DFT results

Q: What does HSE06 hybrid DFT give for a F substitutional on O in B-Nb2O5 (C2/c) (8f position, CN = 2 (Nb), average neighbour distance 1.94 Å)?
A: The d_NN(F–Nb) at q = +1 is 1.98 Å, the magnitude of the F displacement from its lattice site for defect charge +1 is 0.07 Å, the d_NN(F–Nb) at q = 0 is 2.05 Å and the magnitude of the F displacement from its lattice site for defect charge 0 is 0.12 Å.